First-principles data

| crystal | symmetry | system | functional | result |
|---|---|---|---|---|
| NpS2 | P4/nmm | (001) surface, 14.9 Å film | DFT-LDA | N(E) within ~0.2 eV of EF 2.177 states/eV per atom; spin polarisation near the Fermi level 86.51 %; maximum spin magnetic moment on a single atom 3.241 Bohr magnetons |
| Zr₂NiP₂ | P6₃/mmc, #194 | (112̄0) surface plane, film 7.5 angstroms in thickness | HSE06 hybrid DFT | N(E) within ~0.2 eV of EF 0.440 states/eV per atom |